Computed values

## wurtzite AlN (space group P63mc), Li on Al's site next to S on N's site, charge 0, spin 1/2, about Cs symmetry, nucleus: N with 4 Al at 1.89 to 1.90 Å, 2.87 Å from the atom with the most spin, mean of 2 alike
hybrid DFT (HSE06) results
isotropic ¹⁴N hyperfine coupling a: 4.04 MHz
axial ¹⁴N hyperfine coupling b (A∥ = a + 2b): 2.81 MHz
quadrupole coupling eQVzz/h of ¹⁴N: 0.25 MHz
field-gradient asymmetry η: 0.33
net spin on the atom (in its Voronoi cell): 0.049 electrons
net s spin on the atom (in its PAW sphere): 0.002 electrons

## h-boron nitride, Hᵢ-Si(B), at the measured lattice, charge +1, spin 1/2, about Cs symmetry, nucleus: N with 3 B at 1.44 to 1.45 Å, 3.63 Å from the atom with the most spin, mean of 2 alike
DD-PBE0 on HSE06 geometries results
remark: this charge is never the stable one
isotropic ¹⁴N hyperfine coupling a: 2.23 MHz
axial ¹⁴N hyperfine coupling b (A∥ = a + 2b): 0.50 MHz
quadrupole coupling eQVzz/h of ¹⁴N: -0.05 MHz
net spin on the atom (in its Voronoi cell): 0.011 electrons

## wurtzite gallium nitride (space group P6₃mc, No. 186), Sc(Ga)-Li(Ga), charge -1, spin 1/2, about C1 symmetry, nucleus: N with 4 Ga at 1.95 to 1.96 Å, 2.99 Å from the atom with the most spin
PBEsol on HSE06 geometries results
isotropic ¹⁴N hyperfine coupling a: 2.74 MHz
axial ¹⁴N hyperfine coupling b (A∥ = a + 2b): 2.75 MHz
quadrupole coupling eQVzz/h of ¹⁴N: 0.16 MHz
net spin on the atom (in its Voronoi cell): 0.052 electrons

## β-silicon nitride, Ti(Si)-Si(N), charge +2, spin 3/2, on the N site with 3 Si at a mean 1.74 Å, about Cs symmetry, nucleus: N with 3 Si at 1.74 to 1.76 Å and 1 Ti at 2.75 Å, 2.75 Å from the atom with the most spin, mean of 2 alike
PBEsol on HSE06 geometries results
remark: the ground state is unsure
isotropic ¹⁴N hyperfine coupling a: 5.04 MHz
axial ¹⁴N hyperfine coupling b (A∥ = a + 2b): 0.59 MHz
quadrupole coupling eQVzz/h of ¹⁴N: -1.60 MHz
net spin on the atom (in its Voronoi cell): 0.043 electrons